a regular Ge-Ge bond near the interface of GeO2 on Ge(001), 1.1 Å into the Ge from interface 1, total charge 0, reaction: among the atoms of Ge-Ge + NH3, a step that breaks Ge-Ge, Ge-Ge, Ge-N and N-H and forms Ge-H, Ge-N and Ge-H | RPBE (remark: one path at one site in one model; not checked against measurements) | relative energy of the initial state (zero: separated neutral site and NH$_{3}$ gas molecule) 0.48 eV | relative energy of the final state (zero: separated neutral site and NH$_{3}$ gas molecule) 3.03 eV
intact In–O bond near the amorphous Al$_{2}$O$_{3}$/amorphous InGaZnO$_{4}$ interface, 3.3 Å into the amorphous InGaZnO4 from interface 2, total charge 0, reaction: In-O + NH3 → In-NH2 + H-O | HISS (remark: one path at one site in one model; not checked against measurements) | relative energy of the initial state (zero: separated neutral site and NH$_{3}$ gas molecule) 0.24 eV | relative energy of the transition state (zero: separated neutral site and NH$_{3}$ gas molecule) 1.24 eV | relative energy of the final state (zero: separated neutral site and NH$_{3}$ gas molecule) 0.73 eV
regular homopolar Si-Si bond near the SiO$_{2}$/Si(001) interface, 0.2 Å into the amorphous SiO2 from interface 2, total charge 0, reaction: Si-Si + NH3 → Si-NH2 + H-Si | DFT-HSE06 (remark: one path at one site in one model; the bonds that change differ from those named; not checked against measurements) | relative energy of the initial state (zero: separated neutral site and NH$_{3}$ gas molecule) -0.02 eV | relative energy of the transition state (zero: separated neutral site and NH$_{3}$ gas molecule) 3.07 eV | relative energy of the final state (zero: separated neutral site and NH$_{3}$ gas molecule) 2.19 eV
oxygen vacancy near the a-SiO$_{2}$/a-InGaZnO$_{4}$ interface (model 2), 1.8 Å into the amorphous SiO2 from interface 1, total charge 0, reaction: Si-Si + NH3 → Si-NH2 + H-Si | DFT-r2SCAN (remark: one path at one site in one model; may include a change elsewhere in the stack; not checked against measurements) | relative energy of the initial state (zero: separated neutral site and NH$_{3}$ gas molecule) -0.12 eV | relative energy of the final state (zero: separated neutral site and NH$_{3}$ gas molecule) -2.25 eV
intact Ga–O bond near the amorphous Al$_{2}$O$_{3}$/amorphous In$_{3}$GaZn$_{2}$O$_{8}$ interface, 0.4 Å into the amorphous Al2O3 from interface 1, total charge 0, reaction: Ga-O + NH3 → Ga-NH2 + H-O | RPBE (remark: one path at one site in one model; not checked against measurements) | relative energy of the initial state (zero: separated neutral site and NH$_{3}$ gas molecule) 1.32 eV
an O vacancy near the interface of Si4O5N2 on Si(001), 0.3 Å into the amorphous Si4O5N2 from interface 1, total charge 0, reaction: Si-Si + NH3 → Si-NH2 + H-Si | r²SCAN+rVV10 (remark: one path at one site in one model; an end point may not be fully relaxed; not checked against measurements) | relative energy of the initial state (zero: separated neutral site and NH$_{3}$ gas molecule) -0.46 eV | relative energy of the final state (zero: separated neutral site and NH$_{3}$ gas molecule) -1.13 eV
regular carbon-carbon bond close to the polar-face 4H-SiC/SiO$_{2}$ interface in model 4, 1.1 Å into the 4H-SiC from interface 1, the Si face, (0001), of 4H-SiC against SiO2, total charge 0, reaction: C-C + NH3 → C-NH2 + H-C | HISS (remark: one path at one site in one model; not checked against measurements) | relative energy of the initial state (zero: separated neutral site and NH$_{3}$ gas molecule) 0.65 eV | relative energy of the transition state (zero: separated neutral site and NH$_{3}$ gas molecule) 4.05 eV | relative energy of the final state (zero: separated neutral site and NH$_{3}$ gas molecule) 1.76 eV
a regular Si-Si bond near the interface of SiO2 on Si0.75Ge0.25(001) strained to Si, 1.6 Å into the Si0.75Ge0.25 from interface 1, total charge 0, reaction: Si-Si + NH3 → Si-NH2 + H-Si | r²SCAN+rVV10 (remark: one path at one site in one model; the start differs between HSE06 and r2SCAN; not checked against measurements) | relative energy of the initial state (zero: separated neutral site and NH$_{3}$ gas molecule) 0.09 eV
an O vacancy near the interface of HfO2/SiO2 on Si0.75Ge0.25(001) strained to Si, 0.3 Å into the Si0.75Ge0.25 from interface 1, the upper (001) face of Si0.75Ge0.25 against SiO2, total charge 0, reaction: Si-Si + NH3 → Si-NH2 + H-Si | DFT-r2SCAN (remark: one path at one site in one model; not checked against measurements) | relative energy of the initial state (zero: separated neutral site and NH$_{3}$ gas molecule) -1.87 eV | relative energy of the transition state (zero: separated neutral site and NH$_{3}$ gas molecule) 1.88 eV | relative energy of the final state (zero: separated neutral site and NH$_{3}$ gas molecule) 0.53 eV